Simulation summary

PET-OMAD-S+D3(BJ) (machine-learned potential) gives Mo2W2S4Se3Te (Pm) (1 + 1 superlattice) a formation energy of -0.79 eV per atom.
r²SCAN+D3(BJ) gives SnGeS₂Se₂ (#156) (periodic 1/1 multilayer) a formation energy of -0.35 eV per atom.
DFT (PBE) gives Zr2TaTiSi4 (Pm) (2 + 2 superlattice) a formation energy of -0.77 eV per atom.
r2SCAN meta-GGA gives FeCo2BSn (P4/mmm) (remark: doubtful: it includes the strain energy of another functional's geometry) a formation energy of 0.08 eV per atom.
MS2 gives the Cs-Li-Ag-Bi compound Cs₄LiAgBi₂ (#12) (periodic 1/1 multilayer) (remark: doubtful: it includes the strain energy of another functional's geometry) a formation energy of -0.37 eV per atom.
r2SCAN meta-GGA gives tetragonal BaNi₂As₂ (#139) (remark: doubtful: it includes the strain energy of another functional's geometry) a formation energy of -0.73 eV per atom.
DFT (PBE) gives Mg3AsP (P-42m) (2 + 2 superlattice) (remark: doubtful: it includes the strain energy of another functional's geometry) a formation energy of -0.43 eV per atom.
RPBE predicts that Na₂TaNbO₆ (sodium tantalum niobium oxide) (#146) (remark: doubtful: it includes the strain energy of another functional's geometry) has a formation energy of -2.44 eV per atom.
SCAN gives CdHgZn₂S₂Se₂ (#156) (periodic 1/1 multilayer) (remark: doubtful: it includes the strain energy of another functional's geometry) a formation energy of -0.63 eV per atom.
DFT (PBEsol) predicts that Y₃SiGeF (#25) (periodic 1/1 multilayer) has a formation energy of -1.22 eV per atom.
DFT (PBEsol) gives Hf4Pt2AlGa (Pmmm) (2 + 2 superlattice) a formation energy of -0.67 eV per atom.
DFT-LDA gives a sheet of HfTe2 (remark: doubtful: it includes the strain energy of another functional's geometry) a formation energy of -0.73 eV per atom.
r2SCAN meta-GGA gives Ta3AsP2 (Imm2) (remark: doubtful: it includes the strain energy of another functional's geometry) a formation energy of -0.87 eV per atom.
DFT-LDA predicts that Co2Ir2NiCu3 (P2) (1 + 1 superlattice) (remark: doubtful: it includes the strain energy of another functional's geometry) has a formation energy of 0.16 eV per atom.
DFT (PBEsol) gives the Zr-In compound ZrIn (#62) a formation energy of -0.24 eV per atom.
DFT (PBE) predicts that Sc2Ag4MgAl (P4/mmm) (1 + 1 superlattice) (remark: doubtful: it includes the strain energy of another functional's geometry) has a formation energy of -0.31 eV per atom.
RPBE predicts that Sc2TaNbO8 (Cmmm) (2 + 2 superlattice) (remark: doubtful: it includes the strain energy of another functional's geometry) has a formation energy of -2.93 eV per atom.
DFT-LDA gives Nb3Au (Pm-3n) a formation energy of -0.13 eV per atom.
r2SCAN meta-GGA predicts that TaNbW₂S₄Se₄ (#6) (periodic 1/1 multilayer) (remark: doubtful: it includes the strain energy of another functional's geometry) has a formation energy of -0.93 eV per atom.
r2SCAN meta-GGA predicts that HfZrTi₂N₄ (hafnium zirconium titanium nitride) (#8) (periodic 1/1 multilayer) has a formation energy of -1.95 eV per atom.
PET-MAD-S 1.6 (machine-learned potential) predicts that PtPdSe₄ (platinum palladium selenide) (#10) (remark: doubtful: it relaxed to a cell whose proportions differ from the given one's by over 8%) has a formation energy of -0.38 eV per atom.
DFT (PBEsol) predicts that the K-La-Bi compound KLaBi (#44) has a formation energy of -0.40 eV per atom.
TPSS gives Pb₂CGe (#186) (remark: doubtful: it includes the strain energy of another functional's geometry) a formation energy of 1.02 eV per atom.
DFT (PBE) gives SnPbSeTe (#123) a formation energy of -0.38 eV per atom.